(2×2)-O_fcc/Ir(111) at θ_O = 0.25, surface Ir atom (bonded to O and 9 Ir, and to C and Co of the adsorbate; 1.2 Å below the adsorbate-free surface's top heavy atom) beside intact adsorbed Co(CO)3(NO), surface coverage 0.98 nm⁻²
functional: RPBE ΔSCF on r2SCAN+rVV10 geometries
remark: its lab check passed, but had no case like this; partly dissociated, with a bond stretched by over 18%; at best metastable, as a reacted form is lower
Ir 4f7/2 binding energy (referenced to the Fermi level, calibrated to one measured line): 60.91 eV
XPS chemical shift of Ir 4f7/2 from the substrate component: 0.10 eV